Simulation summary

* clean molybdenum (110) surface, bis(acetylacetonato)dioxomolybdenum adsorbed, 1.54 nm² surface unit cell: r2SCAN+rVV10 (remark: the adsorbed molecule has a nearly broken bond) nearest-neighbor distance from the molecule's O to surface Mo 2.00 Å, minimum adsorbate–surface Mo–Mo distance 2.85 Å, nearest-neighbor distance from the molecule's C to surface Mo 2.25 Å, maximum Mo-O bond elongation upon adsorption 22 %, net Bader charge of the adsorbed molecule -2.66 e